Computed values

[DFT (r2SCAN)] Os3RuSi4 (space group Im-3m): computed bandgap = 0.00 eV
[hybrid DFT (HSE06)] AuCuK2S4 (space group Amm2): computed bandgap = 1.43 eV
[hybrid DFT (HSE06)] CoNaGeO4 (space group P2/m): computed bandgap = 4.19 eV
[hybrid DFT (HSE06)] AuCuSiTe3 (space group P2_1): computed bandgap = 0.88 eV
[DFT (r2SCAN)] Al2GeTe (space group I-42d): computed bandgap = 1.35 eV
[hybrid DFT (HSE06)] Hf4PbSr3Ge4O20 (space group P2): computed bandgap = 5.29 eV
[hybrid DFT (HSE06)] zinc-blende GaP (space group F-43m): computed bandgap = 2.26 eV [experiment: band gap = 2.24 eV (sphalerite, 298 K)]
[hybrid DFT (HSE06)] Mg2AlO5B (space group Pbam): computed bandgap = 7.26 eV
[hybrid DFT (HSE06)] hexagonal InGaO3 (space group P63/mmc): computed bandgap = 3.31 eV [experiment: InGaO3 (β-Ga2O3 type, C2/m): band gap = 3.3 eV (approximate)]
[DFT (r2SCAN)] Ge3SbO8 (space group Immm): computed bandgap = 0.00 eV
[hybrid DFT (HSE06)] In5Tl6Cs7 (space group R3c): computed bandgap = 0.69 eV
[DFT (PBEsol)] HfTi3Nb4 (space group P-4m2): computed bandgap = 0.00 eV
[hybrid DFT (HSE06)] TlGeS (space group P-3m1): computed bandgap = 0.66 eV
[PBE0] CaSi4(CN2)3N4 (space group P2): computed bandgap = 5.98 eV
[DFT (r2SCAN)] Al3BaTlO6 (space group P-43m): computed bandgap = 3.17 eV
[DFT (r2SCAN)] SnPtRuZrHfTe (space group Pmm2): computed bandgap = 0.78 eV